{"compound": "RbBr2I", "space_group": "P4/mmm", "method": "GW (G₀W₀@LDA)", "computed direct band gap [eV]": 2.467}
{"compound": "ordered HgSe0.25Te0.75", "space_group": "P-43m", "system": "ε = -3.6% along [111], all other strain components zero", "method": "PBE0", "remark": "doubtful: the step to a band edge, which was taken from another method's bands, may not hold here", "computed direct band gap [eV]": 0.834}